Simulation summary

The (110) face of LiGdHg10Se4S8 (P1) was studied in r2SCAN+rVV10, where its γ_surf equals 0.4 J/m2. Within r2SCAN+rVV10, Hg3CdTe2S2 (C2) is found to have a magnetization M of 0.0 μ_B/atom. Within r²SCAN, SrMg2AlN3 (Pnnm) is found to have a ρ_calc of 3.69 g/cc, a formation energy ΔE_cp relative to the most competing phases of 67 meV per atom and a cohesive energy per atom of 4.38 eV/atom. Within r2SCAN+rVV10, against HSE06's band edges, interstitial H in AlSi2C2N (Cmc21) is found to have a donor ionization energy ΔE_D from the conduction band edge of 1.61 eV, an acceptor ionization energy ΔE_A from the valence band edge of 2.44 eV, a depth of the defect's deepest level from the nearer band edge of 1.61 eV and a H⁺ interstitial formation energy at the valence band edge of 0.39 eV. MnTiTa13W13O77 (R3) was studied in HSE, where its calculated band-gap energy equals 2.5 eV. Ba3ZnRuIrO9 (P-3m1) was studied in r2SCAN+rVV10, where its volume per atom equals 14 Å³/atom. Within r²SCAN, LiSr5Ag5Mn(AsO4)6 (P1) is found to have a volume per atom of 14 Å³/atom. Within r²SCAN, ScHfN (R3m) is found to have a volume per atom of 15 Å³/atom. The (10-1) face of Ta5N6 (C2/m) was studied in r²SCAN, where its γ_surf equals 1.5 J/m2. Within r²SCAN, Th7Co4Si9 (P-6) is found to have a formation energy from the elements of -0.6 eV/atom. Cu3CdO4 (Pm-3n) was studied in r2SCAN+U, where its ρ_calc equals 7.13 g/cc and its formation energy ΔE_cp relative to the most competing phases equals 58 meV per atom. Na3As (P63/m) was studied in HSE, where its ρ_calc equals 1.97 g/cc. As measured, Na3As (hexagonal, P63/mmc) has a density of 2.328 g/cm³.